DFT results

monoclinic AlIn3NP3 [Cm, monoclinic]
functional: GFN1-xTB (tight binding)
lowest optical-branch frequency at the BZ center (negative for an imaginary mode): 44.50 1/cm